First-principles data

According to r2SCAN+rVV10, free-standing 1T-SnS2 ML with CO in place of one S atom (remark: the same atoms are lower as another defect; such values missed their lab check) has an ε(+/2+) − Ev of -0.31 eV, an Ec − ε(+/2+) of 2.27 eV and a CTL (+2/+1) w.r.t. vacuum of -7.43 eV.
At the r2SCAN molecular dynamics level, a recoiling S atom in WS2 (2H polytype, bonded to 3 W, 150-atom cell at 0 K, at r2SCAN+rVV10's lattice, kicked along [0.8 -1 0.2 -0.14], 60° from pointing at a bonded neighbour, on a line that passes 1.4 Å from the S atom 2.8 Å ahead) (remark: not checked against measurements) shows a threshold displacement energy for any permanent damage of 13.7 eV and a minimum recoil energy to create a vacancy–interstitial pair of either the recoiling atom or another atom of 13.7 eV.
At the r2SCAN level, Ga at the Al position paired with an interstitial H atom in theta-Al2O3 (charge -1, C1 symmetry, atom: the defect's H, with 2 Al as neighbours) shows an Al–H–Al bond angle of 106 degrees.
At the harmonic transition-state theory on optB88-vdW//rev-vdW-DF2 level, the surface reaction SiClF3_ads → SiClF2_ads + F_ads on tetragonal MoSi2(110) terminated by both Mo and Si atoms (remark: the same calculation in rev-vdW-DF2 missed its lab check on barriers; DFT didn't follow the whole path) shows a log10 of the forward rate constant in s⁻¹ at 200 °C of 7.0, a log10 of the forward rate constant in s⁻¹ at 300 °C of 7.9, a log10 of the forward rate constant in s⁻¹ at 400 °C of 8.6, a log10 kb (s⁻¹ per site, unit coverages) at 300 °C of 2.2 and a log10 γ at 300 °C, γ = reaction probability per gas-surface collision of -3.7.